Computed values

a free-standing (-111) film of 6 cation layers cut from monoclinic (P21/c) Hf0.5Zr0.5O2, Hf and Zr in alternate planes, with 2 H2O taken up on each face, doped with 1 La for Hf and 1 interstitial H per 44 Å² cell, dopants in the second cation layer at the face with the higher vacuum level before doping; PBEsol on r²SCAN+rVV10 geometries (remark: the same calculation in r2SCAN+rVV10 missed its lab check); segregation energy from the film's middle (negative if favorable): -0.084 eV per La
free-standing (111) slab of polar orthorhombic (Pca21) HfO2 with 6 cation layers, polar axis c, with 1 × (OH⁻ added on the positive face and H⁺ added on the negative face), doped with 1 La for Hf and 1 interstitial H per 45 Å² cell, dopants in the outermost cation layer at the polarization's negative face; r²SCAN on r²SCAN+rVV10 geometries (remark: the same calculation in r2SCAN+rVV10 missed its lab check); segregation energy from the film's middle (negative if favorable): -2.419 eV per La